DFT results

mBEEF predicts that the (11-20) surface of Th2N2Se (P-3m1) (6.0 Å film) has an ionization energy of 4.22 eV.
PBEsol predicts that the (001) surface of K2MoO2S2 (C2/c) (4.1 Å film) has an ionization energy of 5.73 eV.
HSE06 predicts that the (112̄0) facet of Mg₂Pb₂S₅Sn (R3m) (slab thickness = 3.9 Å) has an ionization energy of 5.58 eV.
r2SCAN predicts that the (110) facet of zinc germanium dinitride (ZnGeN₂) (I4̄2d) (slab thickness = 6.4 Å) has an ionization energy of 5.98 eV.
HSE06+D3 gives a sheet of PdPS (Pbcn) (2 layers) an ionization energy of 6.35 eV.
TPSS gives a 2D form of platinum(IV) selenide (PtSe₂) an ionization energy of 5.70 eV.
LDA gives the (112̄0) facet of Rb₂S₄ScY (P3̄m1) (slab thickness = 3.9 Å) an ionization energy of 5.30 eV.
HSE06 predicts that a (010) surface slab of lead disulfide (PbS₂) (film thickness ~10 Å) has an ionization energy of 4.51 eV.
PBEsol gives the (001) facet of CsF₂ (I4/mmm) (slab thickness = 14.2 Å) an ionization energy of 7.19 eV.
HSEsol gives the (001) facet of Cu₂SSeTeZr (C2/m) (slab thickness = 21.1 Å) an ionization energy of 4.66 eV.
HISS gives the (112̄0) facet of CsS₂Sc (P6₃/mmc) (slab thickness = 7.7 Å) an ionization energy of 5.03 eV.
LDA predicts that the (001) facet of lanthanum diselenide (LaSe₂) (P2₁/c) (slab thickness = 8.4 Å) has an ionization energy of 5.31 eV.
r2SCAN gives the (0001) facet of corundum-type gallia (slab thickness = 6.7 Å) an ionization energy of 7.25 eV.
HSE06 predicts that the (112̄0) facet of AuFeO₆Sr₂ (R3̄) (slab thickness = 11.2 Å) (remark: not the ground state) has an ionization energy of 6.81 eV.
HISS gives the (010) facet of AlGaInP₃ (Cc) (slab thickness = 5.9 Å) an ionization energy of 6.01 eV.
In the lab, ZnO (P63mc) shows an ionisation energy of 7.47 eV (valence band maximum relative to vacuum). PBEsol predicts that the (100) surface of ZnO (Pbca) (8.2 Å film) has an ionization energy of 5.64 eV.
TASK gives the (001) facet of aluminium niobate (AlNbO₄) (P2/c) (slab thickness = 4.9 Å) an ionization energy of 7.02 eV.
HSE06 predicts that Te incorporated on the Se sublattice (Te_Se) (site 1 of 3) in a sheet of Hf₂SSe₃ (1 of 18 replaced) has an ionization energy of 6.13 eV.
PBEsol gives a 2D form of ReS₆TaW an ionization energy of 5.73 eV.
MGGAC predicts that the (010) facet of InLiMgO₃ (Imm2) (slab thickness = 10.7 Å) has an ionization energy of 5.82 eV.
r2SCAN predicts that the (100) facet of S₃Se₂Zn₅ (Imm2) (slab thickness = 7.7 Å) has an ionization energy of 6.17 eV.
HSEsol predicts that Br incorporated on the O sublattice (Br_O) (site 1 of 3) in a sheet of arsenic dioxide (AsO₂) (1 of 16 replaced) (remark: doubtful) has an ionization energy of 7.22 eV.
LDA gives the (010) surface of Ga2Al2NP3 (Cm) (7.3 Å film) an ionization energy of 5.67 eV.
HSE12s gives the (001) surface of Al2O3 (P21/c) (10.1 Å film) an ionization energy of 8.90 eV.